Calculated properties

Q: What does HSE06//r²SCAN+rVV10 give for the reaction O(surface) + 1/2 S2(g) → S(surface) + 1/2 O2(g) on initially bare rutile TiO2(110), after replacing 2.6 O per nm² by S (A = 1.15 nm² per surface cell) (remark: not checked against measurements; sensitive to the slab's thickness)?
A: The mean energy of reaction for building up this coverage from zero is 2.35 eV.

Q: What does PBEsol ΔSCF on r²SCAN+rVV10 geometries give for an F atom (in F5W; bonded to W) of the adsorbed product of the step N-H* + WF6 → N-WF5* + HF on TiN(111) with a complete NH monolayer at the would-be N positions (surface coverage 1.08 nm⁻²) (remark: its lab check passed, but had no case like this; an idealized termination; the product may have lower forms; a charge-transfer final state, so the main line may lie higher)?
A: The F 1s core-level binding energy relative to EF (calibrated against one experimental peak) is 683.72 eV.

Task: estimate the ωB97M-V/SMD//B3LYP-D4 result for the intermediate in the aqueous cleavage of the Ga-N bond of Ga(OH)F(H2O)-NHGa(OH)2(H2O) (a cluster model of GaN) by H2O2 (keeping its O-O bond) (3 further explicit waters, etchant at 1 mol/L, a path on which the metal first binds the new group; at this point: with the bond whole and a new group other than water on the metal).
Answer: Wiberg bond order between the central Ga and the leaving N 0.55, intrinsic atomic orbital (IAO) charge on the Ga center 1.40 e and partial charge on the leaving nitrogen from intrinsic atomic orbital analysis -0.96 e

Task: estimate the ωB97M-V//ωB97X-D3(BJ) result for gaseous NbF4(NHMe2) (name: (dimethylamine)tetrafluoroniobium) (remark: not checked against measurements).
Answer: IE_ad 7.02 eV

Task: estimate the ωB97X-D3(BJ) result for the protolytic elimination of HF from Ga(CH3O)F2 + CH3OH to form Ga(CH3O)2F in the gas phase.
Answer: new Ga–O bond length in the first product 1.76 angstrom, Mayer bond index for the Ga-O bond formed in the first product 1.16, Hirshfeld partial charge on the Ga atom of the first product 0.73 e, newly formed H–F bond distance in product 2 0.93 angstrom and H–F Mayer bond order in the second product (new bond) 0.97

Task: estimate the harmonic transition-state theory on optB88-vdW//rev-vdW-DF2 result for the elementary step cyclo[CCHCH(O)CHCH]* → cyclo[CCCHCH(O)CH]* + H* on the Rh(100) surface (remark: the same calculation in rev-vdW-DF2 missed its lab check on barriers).
Answer: base-10 logarithm of the forward reaction rate constant in s⁻¹ at 200 °C 7.6, base-10 logarithm of the forward reaction rate constant in s⁻¹ at 300 °C 8.6, base-10 logarithm of the forward reaction rate constant in s⁻¹ at 400 °C 9.4 and log10 of the backward rate constant in site⁻¹ s⁻¹ at 300 °C and unit coverages 8.8

Q: What does DD-r²SCAN give for the Vac(Si)–H(i) center in low quartz (SiO2) (net spin moment of 1 μB for the 0 charge state and 0 μB for the -1, metastable (not ground-state) structure at 0 and -1) (remark: such values missed their lab check)?
A: The E(q = 0, Req of q = -1) − E(q = 0, Req of q = 0) is 1.74 eV, the Huang–Rhys factor in charge state 0, starting from the geometry of charge state -1 is 47, the energy of the effective phonon mode at charge 0, 1D configuration coordinate for the 0/-1 transition is 32 meV, the E(q = -1, Req of q = 0) − E(q = -1, Req of q = -1) is 1.65 eV, the Huang–Rhys factor in charge state -1, starting from the geometry of charge state 0 is 38 and the energy of the effective phonon mode at charge -1, 1D configuration coordinate for the 0/-1 transition is 37 meV.

Q: What does HSE06-D3(BJ)//r²SCAN+rVV10 give for the etch step (*Ge)SiCl3 + Cl(g) → *Ge• + SiCl4(g) (Cl• breaking the last Si-Ge back bond, from the Si side) on Ge(111), with one H on each top Ge atom (1.25 nm² cell) (remark: not checked against measurements; without the halogen atom's spin-orbit coupling)?
A: The overall reaction energy at the most favorable site found, separated reactants to separated products is -1.42 eV.

Task: estimate the DD-PBE0 on HSE06 geometries result for the La(Hf)–Nb(Hf) center in monoclinic HfO2 (P21/c) (charge +2, spin 1, about C1 symmetry, nucleus: Hf with 7 O at 2.02 to 2.51 Å, 6.39 Å from the atom with the most spin).
Answer: local spin population from Voronoi analysis -0.013 electrons

Q: What does r2SCAN meta-GGA give for an In atom (bonded to 6 O; 3.98 Å from the defect) at an O vacancy (charge +2; the missing O was bonded to 3 In and 1 Ga; nearest metals Ga at 1.8 Å, In at 2.1 Å, In at 2.1 Å, In at 2.6 Å and Ga at 3.8 Å) in amorphous ternary oxide containing indium and gallium in a mole ratio of 2 to 1 (remark: not checked against measurements; a learned potential made the glass; includes a lasting rearrangement of the glass; without the cell's charged background, about 0.2 eV higher per unit of positive charge; with the core hole its sign may differ)?
A: The initial-state In 1s core-level binding energy shift relative to the In average in the defect-free film is 0.18 eV and the initial-state In 1s core-level shift (CLS) from the same atom's binding energy in the pristine structure is 0.33 eV.

Q: What does DFT (PBEsol) give for the band of the symmetric Si-B stretch of BH2 bonded to two Si (one mode per cell) at the reacting site after the step B2H6(g) → BH3* + BH3(g) (at the two atoms of one dimer (bare Si and bare Si)) on (2×1) Si(001) with H termination everywhere else (A_cell = 2.4 nm²) (remark: not checked against measurements; the product may have lower forms; rough, from few k-points)?
A: The in-plane IR intensity per cell (x + y) is 0.0 km/mol.

Task: estimate the r²SCAN+rVV10 result for a 2-atom Cu cluster on bare NiSi(010), in the setting Pnma, whose b is the shortest axis (lowest form found, including any reaction with the surface) (remark: this method missed its lab check; may include a change of the surface itself; it reacts with the surface, and a lower structure may well be missing; the thin slab distorts; the surface is metastable, as it has a lower form).
Answer: energy released per atom when isolated adatoms aggregate into the cluster (positive if exothermic) -0.18 eV

Task: estimate the RPBE on r²SCAN geometries result for Ge interstitial in a-Ru72B28 (initial guess: largest voids, structure relaxed, mean across sites) (remark: the same calculation in r2SCAN missed its lab check; a learned potential made the glass; some hops end in hardly any well; single hops understate the barrier to diffusion).
Answer: lowest hopping barrier (single jump) 1.69 eV

Q: What does r2SCAN meta-GGA give for an added C atom (bonded to 3 W at 2.03 to 2.54 Å and 2 Hf at 2.23 to 2.36 Å; 1.5 Å outside the electrode's outer plane) at C on O's site (1.5 Å outside the electrode's outer plane) in a stack of W(110)/m-HfO2(010)/W(110) stack with 5.6 extra O atoms per nm² (remark: one small model of the interface)?
A: The ground-state Bader charge of C is -1.64 e.

Q: What does HSE06 (relaxed in HSE06) give for interstitial oxygen in amorphous indium gallium zinc oxide (In:Ga:Zn = 4:2:3) (at a site where it rests at charge 0 as a peroxide ion, with O bonded to In at 2.12 Å, In at 2.20 Å, In at 2.55 Å, and O bonded to Zn at 1.94 Å, In at 2.18 Å, Ga at 2.23 Å, Fermi level at the conduction band minimum, against ½O2) (remark: a learned potential made the glass; not checked against measurements, and a related check on crystals missed; one site in one model; includes a lasting rearrangement of the glass)?
A: The formation energy in charge state -1 is 0.31 eV.

Q: What does PBEsol on HSE06 geometries give for Cd on Ga's site next to Sc on Ga's site in wurtzite GaN (P63mc) (charge 0, spin 1/2, about Cs symmetry, nucleus: Sc with 4 N at 2.04 to 2.07 Å, part of the defect, 5.2 Å from the atom with the most spin) (remark: transition-metal guests' couplings missed their lab check)?
A: The scandium-45 isotropic hyperfine constant is 4.90 MHz and the (A∥ − a_iso)/2 for the ⁴⁵Sc nucleus is 1.67 MHz.

Task: estimate the ωB97M-V//r²SCAN+rVV10 result for the reaction Ca* + F* + SiI4(g) → CaI* + SiFI3(g) at a top Ca atom (originally bonded to 7 F) on CaF2(111) (A = 1.52 nm² per surface cell) (remark: not checked against measurements).
Answer: reaction energy of ligand uptake -0.80 eV

Task: estimate the r2SCAN meta-GGA result for Si substituting for Ru at the coincidence interface of RuAl(110) with Ti-terminated TiN(111) (one solute atom per 1.64 nm², matched at 13:21 surface cells, rotated by 11.3°, TiN strained by 1.7% and -1.2%) (remark: not checked against measurements; an idealized interface, with no sites tried inside the TiN; the conductor would break within itself first).
Answer: surface segregation energy from a substitutional site in bulk RuAl to the TiN fracture surface (negative if favorable) -0.30 eV

Task: estimate the G0W0@ωB97X-D3(BJ)//ωB97X-D3(BJ) result for gaseous HfCp2F2 (name: bis(cyclopentadienyl)difluorohafnium) (remark: not checked against measurements).
Answer: ionization energy of occupied level 19, counted from the highest, degenerate levels grouped 33.8 eV

Q: What does DD-PBE0 on HSE06 geometries give for the Ga(Zr)–Nb(Zr) center in monoclinic ZrO2 (charge -1, spin 1/2, about C1 symmetry, nucleus: O with 1 Nb at 1.99 Å, 1 Zr at 2.03 Å and 1 Ga at 2.09 Å, 1.99 Å from the atom with the most spin)?
A: The isotropic hyperfine interaction with the oxygen-17 nucleus is 3.52 MHz, the uniaxial hyperfine constant b of the oxygen-17 nucleus (A∥ = a + 2b) is -2.67 MHz, the ¹⁷O nuclear quadrupole coupling e²Qq/h is 1.17 MHz and the local spin population from Voronoi analysis is 0.023 electrons.

Task: estimate the ωB97M-V//ωB97X-D3(BJ) result for gaseous LaEt3 (name: triethyllanthanum).
Answer: C 2p character of the vertically ionized orbital 66 %, La 5d character of the vertically ionized orbital 17 %, H 1s character of the vertically ionized orbital 8 % and root-mean-square orbital radius r_rms of the electron removed by vertical ionization 1.7 angstrom

Task: estimate the r2SCAN meta-GGA result for polar orthorhombic (Pca21) Hf0.5Zr0.5O2 with Ti on 12.5% of the cation sites ((001) film at -2% biaxial strain, one quasi-random Hf14Zr14Ti4O64 cell, uniform polarization reversal with oxygen crossing the cation planes, through Pbcm) (remark: not checked against measurements).
Answer: energy barrier to polarisation reversal, ΔEb 112.1 meV per formula unit, energy of the polarization-reversed state with respect to the starting state, for a fixed dopant arrangement 0.6 meV per formula unit and ½ΔP on switching, c-axis component 67.0 μC cm⁻²

Q: What does r2SCAN meta-GGA give for the Zn(Ga)–Vac(O) center in beta-Ga2O3 (charge state +1, O site with 3 Ga neighbours at 1.84–1.94 Å and Ga site with 4 O neighbours at 1.84–1.87 Å)?
A: The Bader charge of one O atom 2.1 Å from the defect center is -1.28 e, the Bader charge of one O atom 2.2 Å from the defect center is -1.28 e, the Bader charge of one O atom 2.4 Å from the defect center is -1.28 e, the Ga Bader charge (mean of 2 atoms, 3.0 Å from defect centre) is 1.94 e, the O Bader charge (mean of 2 atoms, 3.1 Å from defect centre) is -1.29 e and the Bader charge of one O atom 3.3 Å from the defect center is -1.29 e.

Task: estimate the RPBE//rev-vdW-DF2 result for the reaction TiCl4* → TiCl3* + Cl* on Al-terminated γ-TiAl(110) precovered with 17.5 Al per nm² (lateral cell area: 1.37 nm²) (remark: DFT didn't follow the whole path; the reactant is unbound in this method, so this means little).
Answer: barrier height from the adsorbed reactant to the transition state 0.13 eV